Computed values

formula  system  method  remark  result
substrate-free HfO2 film 3 cation layers thick, cut parallel to the (111) plane of the non-polar Pbcn crystal  Miller indices referred to a 4.9 × 5.7 × 5.2 Å cell, clean surface  one-shot HSE06 on r2SCAN+rVV10 orbitals and geometries  not checked against measurements; it may have no barrier to the lower form; only metastable; the k-mesh can miss a band edge  mean ionization potential (IP) of the top and bottom surfaces 7.79 eV; electron affinity averaged over both surfaces 2.13 eV; calculated band gap (counting any surface states) 5.66 eV
unsupported (110) nanosheet comprising 6 cationic layers of t-Hf0.5Zr0.5O2 (P42/nmc)  orientation given in the axes of a 3.6 × 3.6 × 5.2 Å cell, Hf planes alternating with Zr planes, 2 HCl per surface, in-plane cell area 26 Å²  r2SCAN+rVV10  the same calculation in HSE06 missed its lab check; it may have no barrier to the lower form; sensitive to the arrangement of H; only metastable; the k-mesh can miss a band edge  ionization energy (IE) from the bulk VBM to the mean vacuum level of the two faces 8.89 eV
free-standing (011) slab of polar orthorhombic (Pca21) ZrO2 with 8 cation layers  polar axis along c, 4 H2O adsorbed on each surface per 38 Å² cell  one-shot HSE06 on r2SCAN+rVV10 orbitals and geometries  not checked against measurements; some molecules are loosely bound and turn easily; sensitive to the arrangement of H; the k-mesh can miss a band edge  surface ionization energy at the positive end of the polarization 5.95 eV; ionisation potential at the negatively polarised face 6.82 eV; electron affinity (EA) on the face with positive polarisation charge 1.64 eV; EA (negative polar face) 2.51 eV; calculated band gap (counting any surface states) 4.32 eV